Simulation summary

optPBE-vdW gives Tl$_{2}$SBr$_{5}$Cl (I4mm) (remark: doubtful: the cell and its end members may not have kept one structure) an energy relative to the composition-weighted average of Tl$_{2}$SCl$_{6}$ and Tl$_{2}$SBr$_{6}$ in their Fm-3m forms of 2.363 meV atom⁻¹.